DFT results

Within DFT-HSE06, a Co-on-Ni substitution (site 1 of 2) in IrMgNi2O6 (R3) (1 in 8) (remark: doubtful) is found to have a calculated max. energy gap near EF of 0.224 eV, a calculated HOMO-LUMO gap of 0.000 eV, a total magnetic moment per cell of 3 μB and a largest single-site spin moment (m_max) of 1.586 μB. Within HSE12s, a Cl-on-Br substitution in Br2HK (I4/mcm) (1 in 16) is found to have a calculated max. energy gap near EF of 5.552 eV and a calculated HOMO-LUMO gap of 5.552 eV. CdCu2GeS2Se2 (C2) was studied in r2SCAN+rVV10, where its calculated max. energy gap near EF equals 0.463 eV and its calculated HOMO-LUMO gap equals 0.463 eV. A neutral Sc-site vacancy (6-fold site) in CuS8Sc5 (F-43m) (28-atom cell) was studied in RS-DDH (remark: doubtful: the moment doesn't fit the electron count, so bands are partly filled on this k-mesh), where its calculated max. energy gap near EF equals 1.159 eV, its calculated HOMO-LUMO gap equals 0.000 eV, its total magnetic moment per cell equals 2.5 μB and its largest single-site spin moment (m_max) equals 0.373 μB. A neutral Ag-site vacancy in AgAt (silver astatide) (F-43m) (32-atom cell) was studied in DFT-r2SCAN, where its calculated max. energy gap near EF equals 1.119 eV and its calculated HOMO-LUMO gap equals 0.000 eV. Within DFT-HSE06, a two-dimensional crystal of BiCO3 is found to have a calculated max. energy gap near EF of 3.317 eV and a calculated HOMO-LUMO gap of 3.317 eV. Within DFT-HSE06, a neutral Pb-site vacancy (site 1 of 5) in Pb5Se6Sn2Te (P1) (28-atom cell) is found to have a calculated max. energy gap near EF of 0.389 eV and a calculated HOMO-LUMO gap of 0.000 eV. A Br-on-O substitution in alpha-gallium sesquioxide (1 in 24) was studied in DFT-HSE06, where its calculated max. energy gap near EF equals 3.598 eV and its calculated HOMO-LUMO gap equals 0.000 eV. Experimentally, undoped Ga2O3 (α, corundum, R-3c) has a band gap of 5.1 eV. Within DFT-r2SCAN, S substituting for Te in PbCdSeTe (R3m) (1 in 7) is found to have a calculated max. energy gap near EF of 1.706 eV and a calculated HOMO-LUMO gap of 1.706 eV. Within DFT-HSE06, B substituting for Al in YAlO3 (Pnma) (1 in 8) is found to have a calculated max. energy gap near EF of 7.024 eV and a calculated HOMO-LUMO gap of 7.024 eV. A neutral O-site vacancy (site 1 of 3) in BaBr2O6 (C2/c) (36-atom cell) was studied in DD-RSH-CAM, where its calculated max. energy gap near EF equals 6.611 eV and its calculated HOMO-LUMO gap equals 6.611 eV. A neutral K-site vacancy (6-fold site) in AsF6HK2 (P1) (30-atom cell) was studied in DFT-PBEsol, where its calculated max. energy gap near EF equals 3.680 eV and its calculated HOMO-LUMO gap equals 0.567 eV. Within HISS+SOC, a neutral S-site vacancy (site 6 of 8) in Cd5Mg2S8Zn (Cm) (32-atom cell) is found to have a calculated max. energy gap near EF of 2.642 eV and a calculated HOMO-LUMO gap of 2.642 eV. An Al-on-Si substitution (next to 2 Ge and 2 Si) in Ge3Si5 (P-4m2) (1 in 20) was studied in DFT-HSE06, where its calculated max. energy gap near EF equals 0.814 eV and its calculated HOMO-LUMO gap equals 0.000 eV. Within DFT (LDA), RbSTl (P3m1) is found to have a calculated max. energy gap near EF of 1.341 eV and a calculated HOMO-LUMO gap of 1.341 eV. Neutral interstitial Li in Ba2HfSe4 (P2_1/m) (28-atom cell) was studied in DFT-HSE06, where its calculated max. energy gap near EF equals 2.870 eV and its calculated HOMO-LUMO gap equals 0.000 eV. A neutral Se interstitial in Cl2F2La2Se (R-3m) (28-atom cell) was studied in rVV10, where its calculated max. energy gap near EF equals 1.443 eV and its calculated HOMO-LUMO gap equals 1.443 eV. Within M08-SO, Al4AsP2Sb (Amm2) is found to have a calculated max. energy gap near EF of 2.836 eV and a calculated HOMO-LUMO gap of 2.836 eV. A Pt-on-Ta substitution in trirutile O6Ta2V (1 in 8) was studied in DFT-HSE06 (remark: not the ground state; doubtful: the moment doesn't fit the electron count, so bands are partly filled on this k-mesh), where its calculated max. energy gap near EF equals 0.620 eV, its calculated HOMO-LUMO gap equals 0.000 eV, its total magnetic moment per cell equals 10 μB and its largest single-site spin moment (m_max) equals 2.263 μB. A Cd-on-Al substitution in AlAuS2 (Ibam) (1 in 8) was studied in DFT (LDA), where its calculated max. energy gap near EF equals 1.242 eV and its calculated HOMO-LUMO gap equals 0.000 eV. A W-on-Ti substitution in Mg2TiO4 (dimagnesium titanate) (P4_122) (1 in 4) was studied in DFT-HSE06, where its calculated max. energy gap near EF equals 3.262 eV, its calculated HOMO-LUMO gap equals 1.544 eV, its total magnetic moment per cell equals 2 μB and its largest single-site spin moment (m_max) equals 1.359 μB. Within DFT-HSE06, a neutral O-site vacancy (site 1 of 3) in BrO4Rb (Pnma) (48-atom cell) is found to have a calculated max. energy gap near EF of 5.077 eV and a calculated HOMO-LUMO gap of 5.077 eV. Within evGW0@r2SCAN, Ge2Sc2Se5 (Cm) is found to have a calculated max. energy gap near EF of 1.577 eV and a calculated HOMO-LUMO gap of 1.577 eV. Within DD-r2SCANH, a Se-on-Ni substitution in hexagonal perovskite barium nickel trioxide (1 in 6) is found to have a calculated max. energy gap near EF of 2.749 eV, a calculated HOMO-LUMO gap of 2.749 eV, a total magnetic moment per cell of 2 μB and a largest single-site spin moment (m_max) of 0.932 μB.